DFT results

When a free-standing (110) nanofilm (thickness 0.68 nm) of Ir (Fm-3m, cubic) (5 atomic layers, with 9.5 N atoms/nm² adsorbed in an ordered layer on the top face) is calculated with r²SCAN (remark: not checked against measurements; the adsorbed layer is unstable against desorbing as molecules; for the clean film: magnetic here, unlike the bulk, perhaps spuriously), the adsorption energy per N atom relative to ½ N2 (negative = bound, no ZPE) is 0.62 eV. When a free-standing 0.76 nm thick (100) film of Rh (Fm-3m) (4 atomic layers, with 6.9 N atoms/nm² adsorbed in an ordered layer on the top face) is calculated with r²SCAN (remark: not checked against measurements; for the clean film: magnetic here, unlike the bulk, perhaps spuriously), the adsorption energy per N atom relative to ½ N2 (negative = bound, no ZPE) is -0.72 eV. When a free-standing 1.84 nm thick (111) film of CoSi2 (Fm-3m) (18 atomic layers, both faces Si-terminated and cut 0.77 Å above the next Co layer, with 8.2 N atoms/nm² adsorbed in an ordered layer on the top face) is calculated with RPBE on rescaled r²SCAN geometries (remark: not checked against measurements), the adsorption energy per N atom relative to ½ N2 (negative = bound, no ZPE) is 1.48 eV. When a free-standing (111) nanofilm (thickness 1.07 nm) of NiAl intermetallic (Pm-3m, cubic) (13 atomic layers, both faces Al-terminated, with 7.1 N atoms/nm² adsorbed in an ordered layer on the top face) is calculated with PBEsol on rescaled r²SCAN geometries (remark: not checked against measurements), the adsorption energy per N atom relative to ½ N2 (negative = bound, no ZPE) is -0.30 eV. When a free-standing (0001) nanofilm (thickness 1.75 nm) of MoP (molybdenum phosphide) (P-6m2, hexagonal) (11 atomic layers, both faces Mo-terminated, with 5.5 N atoms/nm² adsorbed in an ordered layer on the top face) is calculated with RPBE on rescaled r²SCAN geometries (remark: not checked against measurements), the adsorption energy per N atom relative to ½ N2 (negative = bound, no ZPE) is -1.54 eV. When a free-standing (001) nanofilm (thickness 0.64 nm) of TiSi2 (titanium silicide) (Fddd, orthorhombic) (with a the shortest axis and c the longest, 3 atomic layers, with 5.1 N atoms/nm² adsorbed in an ordered layer on the top face) is calculated with RPBE on rescaled r²SCAN geometries (remark: not checked against measurements), the adsorption energy per N atom relative to ½ N2 (negative = bound, no ZPE) is -1.10 eV. We ran RPBE on rescaled r²SCAN geometries on a free-standing (111) nanofilm (thickness 1.18 nm) of Al3Sc intermetallic (Pm-3m, cubic) (5 atomic layers, with 3.5 N atoms/nm² adsorbed in an ordered layer on the top face) (remark: not checked against measurements) and found that its adsorption energy per N atom relative to ½ N2 (negative = bound, no ZPE) is -0.93 eV. We ran RPBE on rescaled r²SCAN geometries on a free-standing (111) nanofilm (thickness 0.62 nm) of Cu (Fm-3m, cubic) (3 atomic layers, with 9 N atoms/nm² adsorbed in an ordered layer on the top face) (remark: not checked against measurements) and found that its adsorption energy per N atom relative to ½ N2 (negative = bound, no ZPE) is 2.21 eV. We ran r²SCAN on a free-standing (111) nanofilm (thickness 0.69 nm) of Al (Fm-3m, cubic) (3 atomic layers, with 7.3 N atoms/nm² adsorbed in an ordered layer on the top face) (remark: not checked against measurements) and found that its adsorption energy per N atom relative to ½ N2 (negative = bound, no ZPE) is -1.28 eV. When a free-standing (111) nanofilm (thickness 1.12 nm) of RuAl intermetallic (Pm-3m, cubic) (13 atomic layers, both faces Al-terminated, with 6.5 N atoms/nm² adsorbed in an ordered layer on the top face) is calculated with PBEsol on rescaled r²SCAN geometries (remark: not checked against measurements), the adsorption energy per N atom relative to ½ N2 (negative = bound, no ZPE) is -0.13 eV.